{"compound": "monoclinic Ga3In2As5", "space_group": "C2", "method": "HSE06+D3(BJ)", "calculated VBM–CBM gap [eV]": 0.9, "measured": "Ga0.6In0.4As (alloy, F-43m): band gap 0.9 eV (polycrystal, direct, n-type, extrapolated to 0 K, optical absorption)"}
{"compound": "monoclinic KSbSe2(001) surface", "space_group": "P2/c", "system": "film 6.3 angstroms in thickness", "method": "PBE", "calculated VBM–CBM gap [eV]": 1.1}
{"compound": "Al2GaPAs2", "space_group": "Imm2", "system": "(100) surface, 9.9 Å film", "method": "PBEsol", "calculated VBM–CBM gap [eV]": 0.7}
{"compound": "CaCo2As2", "system": "(101) film, about 11 Å thick (on the ordered crystal's own axes), with Sb for the outermost As", "method": "rVV10", "calculated VBM–CBM gap [eV]": 0.0}
{"compound": "orthorhombic SnPbS2(010) surface", "space_group": "Amm2", "system": "film 4.1 angstroms in thickness", "method": "rVV10", "calculated VBM–CBM gap [eV]": 1.3, "measured": "bulk SnPbS2 (Pnma): optical gap 1.05 eV"}
{"compound": "monoclinic InSc4N5(110) surface", "space_group": "C2/m", "system": "film 12.1 angstroms in thickness", "method": "revPBE", "calculated VBM–CBM gap [eV]": 1.0}
{"compound": "hexagonal VGaC2", "space_group": "P63mc", "method": "HSE06", "calculated VBM–CBM gap [eV]": 1.0}
{"compound": "1T-SnSe2", "method": "HSE06", "calculated VBM–CBM gap [eV]": 1.0, "measured": "band gap 1.03 eV (CdI2 type, single crystal, 77 K, indirect, forbidden transitions, phonon energy ignored, optical absorption edge)"}